Simulation summary

Crystal	System	Theory	Remark	Activation energy from the adsorbed state [eV]
single-silanol-terminated (101) surface of α-cristobalite SiO₂ with a hydroxyl density of 4.9 nm⁻²	etch step (*O)3SiF + HCl(g) + NH3(g) → (*O)2SiClF + *OH + NH3(g) (HCl breaking the Si-O back bond, with NH3 as the proton's relay), 1.63 nm² cell	HSE06-D3(BJ)//r2SCAN+rVV10 with a ωB97M-V cluster correction	r2SCAN+rVV10 missed its lab check on barriers; a higher saddle may lie on the way; a proton is already shared or passed in the adsorbed state; the saddle covers only a later part of the step	2.17